Simulation summary

At the r²SCAN+rVV10 level, MoF6 on fluorinated anatase-phase TiO2(101) with terminal and bridging F densities of 5.2 and 5.2 nm⁻² (0.86 intact molecules per nm²) shows a shortest nonbonded Mo···F distance between adsorbate Mo and surface F of 3.62 Å and a maximum adsorption-induced Mo–F bond length change of 0.005 Å.